Simulation summary

We ran WC on a Na dopant on a Ba site (Na_Ba) in triclinic Ba2LaRuO6 (No. 2) (1-in-6 replacement) (remark: not the ground state) and found that its net spin moment of the cell is 7.999 μB and its largest spin moment on one atom is 1.748 μB. We ran r²SCAN+D3(BJ) on a neutral vacant Ge site (Va_Ge) in tetragonal VGeO4 (No. 82) (supercell size: 30 atoms) and found that its net spin moment of the cell is 1 μB and its largest spin moment on one atom is 0.782 μB. We ran vdW-DF-cx on a Sn dopant on an Al site (Sn_Al) in rhombohedral CaAl2B2O7 (No. 155) (1-in-8 replacement) and found that its net spin moment of the cell is 1 μB and its largest spin moment on one atom is 0.454 μB. When Bi substituting for Sn in Sr4HgSn2 (R-3m) (1 in 8) is calculated with r2SCAN meta-GGA (remark: doubtful), the net spin moment of the cell is 1 μB. When a Zn dopant on an In site (Zn_In) in wolframite indium orthotantalate (No. 13) (1-in-4 replacement) is calculated with vdW-DF, the net spin moment of the cell is 1 μB and the largest spin moment on one atom is 0.105 μB. We ran OFR2 on a Mn dopant on a Nb site (Mn_Nb) in L12 NbRu3 (1-in-8 replacement) (remark: doubtful) and found that its net spin moment of the cell is 1.535 μB. When a Sc dopant on a Mo site (Sc_Mo) in fergusonite calcium molybdenum oxide (1-in-4 replacement) is calculated with r²SCAN-L, the net spin moment of the cell is 3 μB and the largest spin moment on one atom is 0.632 μB. We ran LAK on a neutral Al antisite on the As site (Al_As) (site 6 of 6) in monoclinic GaAl2As3 (No. 6) (supercell size: 24 atoms) (remark: doubtful) and found that its net spin moment of the cell is 0.126 μB and its largest spin moment on one atom is 0.012 μB. When a Pb dopant on an Al site (Pb_Al) in tetragonal Ag2AlBO4 (No. 82) (1-in-4 replacement) is calculated with vdW-DF2, the net spin moment of the cell is 0.918 μB and the largest spin moment on one atom is 0.109 μB. When a neutral Mg antisite on the Hf site (Mg_Hf) in rhombohedral MgHfO3 (magnesium hafnate) (No. 148) (supercell size: 70 atoms) is calculated with optB88-vdW, the net spin moment of the cell is 2 μB and the largest spin moment on one atom is 0.361 μB. When a Mn dopant on an Ir site (Mn_Ir) in rhombohedral SrRu2IrGa4 (No. 166) (1-in-4 replacement) is calculated with GGA-PBEsol (remark: doubtful), the net spin moment of the cell is 3.615 μB. We ran DD-r²SCANH on a neutral Al antisite on the P site (Al_P) in tetragonal ordered AlP0.25As0.75 (No. 121) (supercell size: 64 atoms) and found that its net spin moment of the cell is 2 μB and its largest spin moment on one atom is 0.216 μB. We ran r2SCAN meta-GGA on Pt substituting for P in CuPN2 (I-42d) (6.25% Pt) and found that its net spin moment of the cell is 1 μB and its largest spin moment on one atom is 0.267 μB. We ran r2SCAN meta-GGA on a Bi dopant on a Ca site (Bi_Ca) in rhombohedral Ca3N2 (tricalcium dinitride) (No. 167) (1-in-18 replacement) and found that its net spin moment of the cell is 1 μB and its largest spin moment on one atom is 0.133 μB. We ran HSE06 hybrid DFT on a Ta dopant on a Pu site (Ta_Pu) in rhombohedral SrPuO4 (No. 166) (25% Ta-doped) and found that its net spin moment of the cell is 5 μB and its largest spin moment on one atom is 2.073 μB. When a neutral vacant Mo site (Va_Mo) (next to 6 Te) in hexagonal WMo3S4Te4 (No. 187) (supercell size: 48 atoms) is calculated with rVV10 (remark: doubtful), the net spin moment of the cell is 0.183 μB and the largest spin moment on one atom is 0.043 μB.